{"compound": "Ba2BiSbO6", "space_group": "#8", "method": "HSE06", "energy at which optical absorption first reaches 10 per micrometre [eV]": 2.457, "reflectance at 589 nm [%]": 18.39, "index of refraction n for 589 nm light": 2.438, "index of refraction n for 193 nm light": 2.147, "extinction coefficient κ (λ = 193 nm)": 0.726}
{"compound": "LaBiAl2O6", "space_group": "#164", "method": "r2SCAN", "energy at which optical absorption first reaches 10 per micrometre [eV]": 4.283, "reflectance at 589 nm [%]": 13.62, "index of refraction n for 589 nm light": 2.170, "extinction coefficient κ (λ = 589 nm)": 0.000, "index of refraction n for 193 nm light": 2.358, "extinction coefficient κ (λ = 193 nm)": 0.934}
{"compound": "Sr3PSb", "space_group": "#59", "method": "PBEsol+D3(BJ)", "energy at which optical absorption first reaches 10 per micrometre [eV]": 1.616, "reflectance at 589 nm [%]": 39.67, "index of refraction n for 589 nm light": 3.720, "extinction coefficient κ (λ = 589 nm)": 1.545, "index of refraction n for 193 nm light": 1.139, "extinction coefficient κ (λ = 193 nm)": 1.646}
{"compound": "carborundum", "space_group": "#156", "system": "+2% uniaxial strain along [1-100], other dimensions held", "expt.": "unstrained SiC (wurtzite, P63mc): refractive index = 2.654", "method": "EV93", "energy at which optical absorption first reaches 10 per micrometre [eV]": 4.771, "reflectance at 589 nm [%]": 21.57, "index of refraction n for 589 nm light": 2.734, "extinction coefficient κ (λ = 589 nm)": 0.000, "index of refraction n for 193 nm light": 4.038, "extinction coefficient κ (λ = 193 nm)": 1.752}
{"compound": "BaCa3Zn2N2As2", "space_group": "Pm", "method": "HSEsol", "energy at which optical absorption first reaches 10 per micrometre [eV]": 2.361, "reflectance at 589 nm [%]": 30.17, "index of refraction n for 589 nm light": 3.428, "extinction coefficient κ (λ = 589 nm)": 0.169, "index of refraction n for 193 nm light": 1.758, "extinction coefficient κ (λ = 193 nm)": 1.811}
{"compound": "ScAg2BiS4", "space_group": "#10", "method": "r2SCAN", "energy at which optical absorption first reaches 10 per micrometre [eV]": 2.061, "reflectance at 589 nm [%]": 42.51, "index of refraction n for 589 nm light": 4.667, "extinction coefficient κ (λ = 589 nm)": 0.599, "index of refraction n for 193 nm light": 1.469, "extinction coefficient κ (λ = 193 nm)": 1.629}
{"compound": "magnesium zirconium trioxide", "space_group": "#38", "method": "HSE06", "energy at which optical absorption first reaches 10 per micrometre [eV]": 5.932, "reflectance at 589 nm [%]": 8.813, "index of refraction n for 589 nm light": 1.844, "extinction coefficient κ (λ = 589 nm)": 0.000, "index of refraction n for 193 nm light": 2.284, "extinction coefficient κ (λ = 193 nm)": 0.230}
{"compound": "CaBi2ZrO6", "space_group": "#146", "system": "at 8 GPa", "method": "r2SCAN", "energy at which optical absorption first reaches 10 per micrometre [eV]": 3.625, "reflectance at 589 nm [%]": 18.05, "index of refraction n for 589 nm light": 2.478, "extinction coefficient κ (λ = 589 nm)": 0.000, "index of refraction n for 193 nm light": 2.442, "extinction coefficient κ (λ = 193 nm)": 1.599}